DFT results

PET-OMat-S (machine-learned potential) run on Al2NiRu in #65, P4/mmm configuration, 67% heteroatomic pairs finished: cell volume per atom = 12.8 Å³ per atom
MACE-MPA-0 (machine-learned potential) run on Ge5SnSiC5 in Pm, +0.5% uniaxial strain along [010] finished: energy relative to the unstrained structure = 0.151 meV per atom, uniaxial stress (+ tensile, − compressive) = 0.643 GPa